CaCe2ThN4 in I4/mmm, No. 139; DFT-r2SCAN; shear modulus of elasticity: 75 GPa; elastic modulus: 187 GPa
BeZnGe2Sb4 in I-42m; HSEsol; cell volume per atom: 26.1 Å³/atom
RaY2NiO5 in Immm; DFT-r2SCAN; incompressibility: 145 GPa
(101)-oriented CuZn3InS5 surface in C2221, No. 20; DFT-r2SCAN; surface energy: 0.54 J/m^2
Al2CS in P-3m1, No. 164; DFT-r2SCAN; ρ: 2.56 g cm⁻³; energy relative to competing phases: -31 meV/atom; energy of cohesion: 5.16 eV/atom
scheelite zirconium germanate; DFT-HSE06; magnetic moment: 0.00 μB/atom
(102)-oriented TaW7 surface in P4/mmm, No. 123; r²SCAN+rVV10; surface energy: 4.10 J/m^2
Sc6SbSe5 in C2/m, No. 12; DFT-r2SCAN; smallest unscreened plasma frequency for any polarisation direction: 3.50 eV; ωp (maximum over directions): 4.16 eV; ωp (E ∥ a): 4.03 eV; Drude plasma frequency for E ∥ b: 4.16 eV; c-axis plasma energy ħω_p: 3.51 eV; root mean square Fermi velocity: 4.80 10⁵ m/s